{"formula": "InGa5Sn4 intermetallic", "sg": "P4/mmm, no. 123", "xc": "r2SCAN meta-GGA", "states at Fermi level with spin-orbit coupling [per eV per atom]": 0.46}
{"formula": "RuPd3Pt4", "sg": "I4/mmm", "xc": "r2SCAN meta-GGA", "states at Fermi level with spin-orbit coupling [per eV per atom]": 1.30}
{"formula": "CuSbSe2", "sg": "Cm", "xc": "r2SCAN+rVV10", "states at Fermi level with spin-orbit coupling [per eV per atom]": 0.10}
{"formula": "magnesium gold telluride MgAu5Te", "sg": "P4/mmm, no. 123", "xc": "r2SCAN meta-GGA", "states at Fermi level with spin-orbit coupling [per eV per atom]": 0.40}
{"formula": "Hf3Co2NiGa3 intermetallic", "sg": "P-62m, no. 189", "xc": "r2SCAN meta-GGA", "states at Fermi level with spin-orbit coupling [per eV per atom]": 0.49}
{"formula": "francium potassium mercury fluoride Fr3KHg2F9", "sg": "P-3m1, no. 164", "xc": "r2SCAN meta-GGA", "states at Fermi level with spin-orbit coupling [per eV per atom]": 0.21}
{"formula": "Pb2Sb2O7", "sg": "Fd-3m", "xc": "r2SCAN meta-GGA", "states at Fermi level with spin-orbit coupling [per eV per atom]": 0.35}
{"formula": "calcium platinum silicide Ca3Pt4Si2", "sg": "C2/m, no. 12", "xc": "r2SCAN meta-GGA", "states at Fermi level with spin-orbit coupling [per eV per atom]": 0.46, "cohesive energy with spin-orbit coupling [eV/atom]": 5.00}
{"formula": "yttrium rhodium antimonide Y2Rh5Sb3", "sg": "Cmc21, no. 36", "xc": "r2SCAN meta-GGA", "states at Fermi level with spin-orbit coupling [per eV per atom]": 0.62}
{"formula": "Ti2AlSn", "sg": "I-4m2", "xc": "r2SCAN meta-GGA", "states at Fermi level with spin-orbit coupling [per eV per atom]": 0.61}
{"formula": "Ag3SiI2F6", "sg": "C2/m, no. 12", "xc": "r2SCAN meta-GGA", "states at Fermi level with spin-orbit coupling [per eV per atom]": 0.39}
{"formula": "Ba2FePtO6", "sg": "R-3m", "xc": "r2SCAN+U", "states at Fermi level with spin-orbit coupling [per eV per atom]": 0.49}
{"formula": "hafnium gold silicide Hf2AuSi2", "sg": "P4/mbm, no. 127", "xc": "r2SCAN meta-GGA", "states at Fermi level with spin-orbit coupling [per eV per atom]": 0.38}
{"formula": "Mg2Rh9Ir intermetallic", "sg": "P4/mmm, no. 123", "xc": "r2SCAN meta-GGA", "states at Fermi level with spin-orbit coupling [per eV per atom]": 1.00, "cohesive energy with spin-orbit coupling [eV/atom]": 4.90}
{"formula": "RuRh3Pt4 intermetallic", "sg": "C2/m, no. 12", "xc": "r2SCAN meta-GGA", "states at Fermi level with spin-orbit coupling [per eV per atom]": 1.37, "cohesive energy with spin-orbit coupling [eV/atom]": 5.30}
{"formula": "double perovskite AgTlCs2Br6", "xc": "r2SCAN+rVV10", "states at Fermi level with spin-orbit coupling [per eV per atom]": 0.15}
{"formula": "CaAgSn2", "sg": "Cmcm", "xc": "r2SCAN meta-GGA", "states at Fermi level with spin-orbit coupling [per eV per atom]": 0.30}
{"formula": "Sc5IrAg4", "sg": "P4/mmm", "xc": "r2SCAN meta-GGA", "states at Fermi level with spin-orbit coupling [per eV per atom]": 0.71}
{"formula": "Y2Sc2CBi2", "sg": "I4/mmm, no. 139", "xc": "r2SCAN meta-GGA", "states at Fermi level with spin-orbit coupling [per eV per atom]": 0.50}
{"formula": "Hf4MoPd intermetallic", "sg": "P4/mmm, no. 123", "xc": "r2SCAN meta-GGA", "states at Fermi level with spin-orbit coupling [per eV per atom]": 1.11}
{"formula": "Sr2PtAu3Al4 intermetallic", "sg": "P-4m2, no. 115", "xc": "r2SCAN meta-GGA", "states at Fermi level with spin-orbit coupling [per eV per atom]": 0.46}
{"formula": "Ba7Pt3", "sg": "P63mc", "xc": "r2SCAN meta-GGA", "states at Fermi level with spin-orbit coupling [per eV per atom]": 0.67}
{"formula": "K7OI4", "sg": "C2/m, no. 12", "xc": "r2SCAN+rVV10", "states at Fermi level with spin-orbit coupling [per eV per atom]": 0.14}
{"formula": "Nb7Au", "sg": "P4/mmm", "xc": "r2SCAN meta-GGA", "states at Fermi level with spin-orbit coupling [per eV per atom]": 0.84}
{"formula": "Sr2PdAu intermetallic", "sg": "P21/m, no. 11", "xc": "r2SCAN meta-GGA", "states at Fermi level with spin-orbit coupling [per eV per atom]": 0.41}
{"formula": "La3Tl5 intermetallic", "sg": "Cmcm, no. 63", "xc": "r2SCAN meta-GGA", "states at Fermi level with spin-orbit coupling [per eV per atom]": 0.64}
{"formula": "strontium gold silicide SrAu2Si2", "sg": "P4/nmm, no. 129", "xc": "r2SCAN meta-GGA", "states at Fermi level with spin-orbit coupling [per eV per atom]": 0.38}
{"formula": "IrCuIn4 intermetallic", "sg": "I4/mcm, no. 140", "xc": "r2SCAN meta-GGA", "states at Fermi level with spin-orbit coupling [per eV per atom]": 0.46}
{"formula": "barium indium plutonium oxide Ba4InPu3O12", "sg": "Im-3m, no. 229", "xc": "r2SCAN meta-GGA", "states at Fermi level with spin-orbit coupling [per eV per atom]": 0.20}
{"formula": "barium platinum tin antimonide BaPt2SnSb", "sg": "P4/nmm, no. 129", "xc": "r2SCAN meta-GGA", "states at Fermi level with spin-orbit coupling [per eV per atom]": 0.45}
{"formula": "sodium copper mercury fluoride NaCu2HgF8", "sg": "I422, no. 97", "xc": "r2SCAN meta-GGA", "states at Fermi level with spin-orbit coupling [per eV per atom]": 0.45}
{"formula": "Y6Ge2BiTe3", "sg": "C2/m, no. 12", "xc": "r2SCAN+rVV10", "states at Fermi level with spin-orbit coupling [per eV per atom]": 0.21}